Simulation summary

formula; space group; system; method; result; experiment
La2Pt3AuSi4; P-4m2; -; r2SCAN meta-GGA; "unit-cell parameter a 4.327 Å; unit-cell edge length c 9.927 Å"; -
cubic diamond (C); -; -; r2SCAN meta-GGA; unit-cell parameter a 3.560 Å; a = 3.57 Å (diamond, natural diamond)
AgCd2GaS2Se2; Pm; -; r2SCAN meta-GGA; "unit-cell parameter a 6.832 Å; cell length b 4.084 Å; unit-cell edge length c 7.293 Å"; -
GeHf3Ru4; Pmmm, No. 47; -; r2SCAN meta-GGA; "unit-cell parameter a 3.221 Å; cell length b 4.463 Å; unit-cell edge length c 8.917 Å"; -
BaGaPd2Sb; P4/nmm, No. 129; -; DFT (PBEsol); "unit-cell parameter a 4.627 Å; unit-cell edge length c 10.34 Å; mass per unit volume 8.124 g/cm³; mean distance to the closest neighbouring atom 2.790 Å; shortest interatomic distance 2.557 Å"; -
VMo2; -; (010) film, about 11 Å thick ({110} on the underlying cubic axes); DFT (PBEsol); "unit-cell parameter a 2.686 Å; cell length b 7.465 Å; mean distance to the closest neighbouring atom 2.581 Å; z_max − z_min of the atomic positions 8.619 Å"; -
Ag3GaY4; R-3m, No. 166; -; r2SCAN meta-GGA; "unit-cell parameter a 5.104 Å; unit-cell edge length c 25.14 Å"; -
LaCoGe2Si; Fmm2; -; r2SCAN meta-GGA; "unit-cell parameter a 6.087 Å; cell length b 6.093 Å; unit-cell edge length c 9.688 Å; mass per unit volume 6.862 g/cm³; mean distance to the closest neighbouring atom 2.459 Å; avg. distance from Ge to its 2 NNs 2.369 Å"; -